Crystal & Symmetry & Method & Result \\
\hline
LiVCl$_3$ & P6$_3$/mmc & DFT (PBE) & formation energy -1.4 eV/atom \\
NiPt$_4$Ga$_3$ & Pbam & DFT (PBE) & bulk modulus 181 GPa \\